Simulation summary

Calculations on the (100) surface plane of magnesium manganese phosphide (MgMnP) (P4/nmm) (5.6 Å thick) with LDA (remark: doubtful) yield a work function of 4.33 eV. With HSE06, we obtain for the (10-10) surface of BaY2S3 (P-3m1) (10.3 Å film) a work function of 3.58 eV. Calculations on the (10-10) surface plane of Ba2 F1 N1 (R-3m) (8.0 Å thick) with r2SCAN yield a work function of 1.75 eV. Calculations on the (110) surface plane of CaY2Cu intermetallic (P4/mmm) (12.4 Å thick) with HSEsol+SOC yield a work function of 3.04 eV. Calculations on a thin film exposing the (0001) face of Mn3Co intermetallic (ca. 8 Å thick) with PBEsol yield a work function of 5.13 eV. With PBEsol, we obtain for the (001) surface plane of strontium magnesium germanide (SrMgGe3) (Cmcm) (4.0 Å thick) a work function of 3.76 eV. With r2SCAN, we obtain for the (11-20) surface plane of BaCu2In intermetallic (R-3m) (4.5 Å thick) a work function of 3.02 eV. Calculations on the (110) surface of IrNi4Zn5 (P4/mmm) (8.3 Å film) with LDA yield a work function of 4.80 eV. With r2SCAN+SOC, we obtain for the (010) surface plane of MgY3Ir3Zn2 intermetallic (Amm2) (12.2 Å thick) a work function of 2.95 eV. Experimentally, Rh (fcc, Fm-3m) has a work function of 4.98 eV (298 K). With r2SCAN, we obtain for the (001) surface plane of Rh (13.2 Å thick) a work function of 5.08 eV. With PBEsol, we obtain for the (110) surface of YPtPdIn (F-43m) (9.5 Å film) a work function of 3.66 eV. Calculations on the (110) surface of Hf2MoPd (P4/mmm) (7.0 Å film) with HISS yield a work function of 4.10 eV. With r2SCAN+D3(BJ)-ATM, we obtain for an atomically thin sheet of niobium tungsten molybdenum selenide (NbWMoSe6) (Cm) (1L) a work function of 5.48 eV. Calculations on the (010) surface of SrMg5In6 (Cmmm) (21.2 Å film) with PBEsol yield a work function of 3.83 eV. Calculations on the (111) surface plane of MnIr3 intermetallic (Pm-3m) (8.7 Å thick) with BEEF-vdW yield a work function of 5.38 eV. With HISS, we obtain for the (100) surface plane of potassium platinum arsenide (K2PtAs2) (Cmcm) (9.5 Å thick) a work function of 3.12 eV.